Computed values

amorphous InGaZnO4 with 6.9 OH/nm², band of the Hf-Cl stretch of Cl bonded to Hf (one mode per cell) at the reacting site after the step O-H* + O-HfCl3* → (O)2HfCl2* + HCl (earlier: HfCl4 binds at O-H and loses Cl as HCl), 1.2 nm² surface cell; r2SCAN+rVV10 (remark: one small patch, and a learned potential made the glass; the product may have lower forms); mean length of the stretching bonds: 2.371 Å; Cartesian force constant between the bond's two atoms (along the bond): 12.6 eV/Å²
β-Si3N4(0001) with surface densities of 6.0 nm⁻² for NH2 and 6.0 nm⁻² for NH, band of the antisymmetric Si-N stretch of N bonded to Hf and two Si (one mode per cell) at the reacting site after the step N-HfCl2(NH2)* + NH3 → N-HfCl(NH2)2* + HCl (earlier: HfCl4 binds at N-H and loses Cl as HCl, then NH3 replaces the grafted group's Cl with NH2, releasing HCl), 1.5 nm² surface cell; DFT-PBEsol (remark: the product may have lower forms); mean length of the stretching bonds: 1.693 Å
SiO2(101) (α-cristobalite, 4.9 single silanols/nm²), band of the C-C stretch of CH3 bonded to C (mixed with the rock of CH3 bonded to C; skeletal bend at C bonded to three C and N; the highest in wavenumber of 3 such; 4 modes per cell) at the reacting site after the step O-H* + Mo(NtBu)2(NMe2)2 → O-Mo(NtBu)2(NMe2)* + HNMe2, 1.6 nm² surface cell; rev-vdW-DF2 (remark: the product may have lower forms); mean length of the stretching bonds: 1.537 Å
bare Ru(0001), band of the antisymmetric N-C stretch of CH3 bonded to N (mixed with the rock of CH3 bonded to N; the 3rd highest in wavenumber of 3 such; 2 modes per cell) at the reacting site after the step Ti(NMe2)4 → Ti(NMe2)3* + NMe2*, 1.0 nm² cell; r2SCAN+rVV10 (remark: the product may have lower forms); mean length of the stretching bonds: 1.463 Å; Cartesian force constant between the bond's two atoms (along the bond): 18.2 eV/Å²; share of the named motion in the band: 47 %
hydroxylated (-111) surface of monoclinic HfO2 with 2.3 terminal OH/nm² and 2.3 bridging OH/nm², band of the Hf-O stretch of OH bonded to Hf (one mode per cell) at the reacting site before the step O-H* + SiH3(NSi2H6) → O-SiH3* + disilazane, 1.3 nm² surface cell; r2SCAN+rVV10; mean length of the stretching bonds: 2.037 Å; Cartesian force constant between the bond's two atoms (along the bond): 12.6 eV/Å²
clean Mo(110), band of the C-H stretch of CH3 bonded to Mo and Si (the highest in wavenumber of 3 such; 2 modes per cell) at the reacting site before the step F* + SiMe3* → SiMe3F (earlier: SiMe3F dissociates at its bond to F), 1.1 nm² surface cell; r2SCAN+rVV10; mean length of the stretching bonds: 1.094 Å; Cartesian force constant between the bond's two atoms (along the bond): 30.3 eV/Å²
clean Ir(111), band of the C-C stretch of CH bonded to two C and Pt (mixed with the bend of CH bonded to two C and Pt; the 3rd highest in wavenumber of 3 such; one mode per cell) at the reacting site after the step Pt(MeCp)Me3 → C9H15Pt* + H* (Pt(MeCp)Me3 dissociates at a C-H bond of the ring's methyl), 1.0 nm² surface cell; DFT-PBEsol (remark: the product may have lower forms); mean length of the stretching bonds: 1.470 Å
otherwise clean Si(001)-2×1 whose top layer is Ge, band of the antisymmetric Ge-Si stretch of SiH bonded to two Ge and Si (mixed with the motion of the slab's own bonds; one mode per cell) at the reacting site after the step SiH2* → SiH* + H* (bridging neighbouring atoms of two dimers in one row (Ge and Ge)), 2.4 nm² surface cell; r2SCAN+rVV10 (remark: the product may have lower forms); mean length of the stretching bonds: 2.396 Å; Cartesian force constant between the bond's two atoms (along the bond): 6.6 eV/Å²; share of the named motion in the band: 69 %